Computed values

1. Na2CrO4 (R-3), -1% biaxial strain in the (0001) plane: r²SCAN a 14.64 Å, lattice parameter c 9.998 Å, density ρ 2.610 g/cm3, average distance from each atom to its closest neighbor 1.822 Å, shortest O–neighbor distance in the first coordination shell 1.635 Å, maximum distance from O to its first-shell neighbors 1.651 Å; vs measured: unstrained Na2CrO4 (orthorhombic, Cmcm): density = 2.723 g/cm³ (298 K)
2. Ag₃Zn₂F₇ (I4/mmm, No. 139), at 16 GPa: r²SCAN a 3.818 Å, lattice parameter c 19.11 Å, density ρ 7.003 g/cm3, average distance from each atom to its closest neighbor 2.024 Å
3. Hf₃ZrO₈ (Pm, No. 6): HSE a 5.515 Å, b-axis length 3.307 Å, lattice parameter c 6.444 Å, density ρ 10.66 g/cm3, average distance from each atom to its closest neighbor 2.126 Å
4. Pb₃Zn₂STe₄ (R3m, No. 160), at 1.5 GPa: r²SCAN a 4.273 Å, lattice parameter c 54.80 Å, density ρ 7.445 g/cm3, average distance from each atom to its closest neighbor 2.852 Å, shortest Zn–neighbor distance in the first coordination shell 2.659 Å, maximum distance from Zn to its first-shell neighbors 3.239 Å
5. MgHgZnS₃ (Imm2, No. 44): HSE a 4.000 Å, b-axis length 4.006 Å, lattice parameter c 17.04 Å, density ρ 4.701 g/cm3, average distance from each atom to its closest neighbor 2.424 Å
6. ZrV₂Te₄ (C2/m, No. 12): GGA-PBEsol a 14.26 Å, b-axis length 3.843 Å, lattice parameter c 6.896 Å, density ρ 7.025 g/cm3, average distance from each atom to its closest neighbor 2.736 Å, lattice parameter β (conventional cell) 118.4 °
7. CuGaTeS (Cc, No. 9), +2% biaxial strain in the (001) plane: HSE a 8.236 Å, b-axis length 8.239 Å, lattice parameter c 6.792 Å, density ρ 5.221 g/cm3, average distance from each atom to its closest neighbor 2.405 Å, shortest Cu–neighbor distance in the first coordination shell 2.343 Å
8. URh₂Ge₂ (I4/mmm, No. 139): GGA-PBEsol a 4.035 Å, lattice parameter c 10.35 Å, density ρ 11.61 g/cm3, average distance from each atom to its closest neighbor 2.569 Å, shortest Rh–neighbor distance in the first coordination shell 2.439 Å, maximum distance from Rh to its first-shell neighbors 2.439 Å; vs measured: a = 4.155, c = 9.771 Å (ThCr2Si2 type, polycrystal)
9. La₆IrO₁₂ (R-3, No. 148), +1% biaxial strain in the (0001) plane: r²SCAN a 10.40 Å, lattice parameter c 9.842 Å, density ρ 6.574 g/cm3, average distance from each atom to its closest neighbor 2.205 Å, shortest La–neighbor distance in the first coordination shell 2.342 Å, maximum distance from La to its first-shell neighbors 2.784 Å
10. CCl₂F₃I (Cmce, No. 64), +2.4% uniaxial strain along [001]: r2SCAN+D3(BJ) a 6.851 Å, b-axis length 7.956 Å, lattice parameter c 21.85 Å, density ρ 2.976 g/cm3, average distance from each atom to its closest neighbor 1.782 Å, shortest F–neighbor distance in the first coordination shell 1.311 Å
11. La₃Rh₂NiSn₃ (P-62m, No. 189): r²SCAN a 7.556 Å, lattice parameter c 4.121 Å, density ρ 8.455 g/cm3, average distance from each atom to its closest neighbor 2.894 Å
12. Ti₄Ru₂NiAl₉ (P4mm, No. 99), +1% uniaxial strain along [001]: r²SCAN a 3.888 Å, lattice parameter c 15.65 Å, density ρ 4.878 g/cm3, average distance from each atom to its closest neighbor 2.684 Å, shortest Ni–neighbor distance in the first coordination shell 2.629 Å, maximum distance from Ni to its first-shell neighbors 2.750 Å
13. Co₂Ni₃Cu₂Al₇ (Amm2, No. 38), -2% biaxial strain in the (010) plane: r²SCAN a 2.792 Å, b-axis length 4.121 Å, lattice parameter c 28.08 Å, density ρ 6.269 g/cm3, average distance from each atom to its closest neighbor 2.423 Å, shortest Al–neighbor distance in the first coordination shell 2.384 Å
14. Sr₃V₂O₈ (C2, No. 5): GGA-PBEsol a 9.672 Å, b-axis length 5.574 Å, lattice parameter c 7.412 Å, density ρ 4.546 g/cm3, average distance from each atom to its closest neighbor 1.880 Å, lattice parameter β (conventional cell) 115.7 °
15. TiMo₂TaS₈ (P-6m2, No. 187), +0.8% uniaxial strain along [1-100]: r2SCAN+D3(BJ) a 3.264 Å, lattice parameter c 24.38 Å, density ρ 5.028 g/cm3, average distance from each atom to its closest neighbor 2.423 Å, shortest S–neighbor distance in the first coordination shell 2.411 Å, maximum distance from S to its first-shell neighbors 2.455 Å
16. W2Mo2SSe7 (P3m1), +1% biaxial strain in the (0001) plane: r2SCAN+rVV10 a 3.323 Å, lattice parameter c 25.97 Å, density ρ 7.652 g/cm3, average distance from each atom to its closest neighbor 2.520 Å, shortest S–neighbor distance in the first coordination shell 2.433 Å, maximum distance from S to its first-shell neighbors 2.433 Å
17. Cr₄CoNiB₄ (Pmmm, No. 47): r²SCAN a 3.016 Å, b-axis length 4.350 Å, lattice parameter c 6.587 Å, density ρ 7.087 g/cm3, average distance from each atom to its closest neighbor 1.966 Å, shortest Co–neighbor distance in the first coordination shell 1.991 Å
18. Ta2WGe2 (P4/mbm): r²SCAN a 6.685 Å, lattice parameter c 3.591 Å, density ρ 14.30 g/cm3, average distance from each atom to its closest neighbor 2.595 Å, shortest W–neighbor distance in the first coordination shell 2.595 Å, maximum distance from W to its first-shell neighbors 2.595 Å
19. Y2C3 (I-43d): r²SCAN a 8.243 Å, density ρ 5.072 g/cm3, average distance from each atom to its closest neighbor 1.803 Å, shortest Y–neighbor distance in the first coordination shell 2.509 Å, maximum distance from Y to its first-shell neighbors 2.817 Å; vs measured: a = 8.214 Å (Pu2C3 type, cubic), density = 5.09 g/cm³ (Pu2C3 type, X-ray density; prepared at 70 kbar, 1300 C, X-ray diffraction)
20. SiP2O6F2 (P-3), +1.5% biaxial strain in the (0001) plane: HSE06+D3 a 4.821 Å, lattice parameter c 6.426 Å, density ρ 2.876 g/cm3, average distance from each atom to its closest neighbor 1.532 Å, shortest Si–neighbor distance in the first coordination shell 1.761 Å, maximum distance from Si to its first-shell neighbors 1.761 Å
21. HfZrTa₄Mo₂C₆ (Pm, No. 6): r²SCAN a 5.416 Å, b-axis length 3.126 Å, lattice parameter c 10.44 Å, density ρ 11.99 g/cm3, average distance from each atom to its closest neighbor 2.197 Å, lattice parameter β (conventional cell) 100.0 °
22. Mg₄AuCu₂Al (C2/m, No. 12): GGA-PBEsol a 8.022 Å, b-axis length 4.439 Å, lattice parameter c 8.054 Å, density ρ 5.608 g/cm3, average distance from each atom to its closest neighbor 2.717 Å, lattice parameter β (conventional cell) 112.3 °
23. Sn5SSe3Te (R3m), at 1 GPa: GGA-PBEsol a 4.205 Å, lattice parameter c 51.27 Å, density ρ 6.281 g/cm3, average distance from each atom to its closest neighbor 2.946 Å, shortest Se–neighbor distance in the first coordination shell 2.954 Å, maximum distance from Se to its first-shell neighbors 2.966 Å
24. Pb₂Cr₃As₂O₂ (I-4m2, No. 119): GGA-PBEsol a 3.915 Å, lattice parameter c 19.32 Å, density ρ 8.435 g/cm3, average distance from each atom to its closest neighbor 2.336 Å, shortest Pb–neighbor distance in the first coordination shell 2.645 Å, maximum distance from Pb to its first-shell neighbors 2.724 Å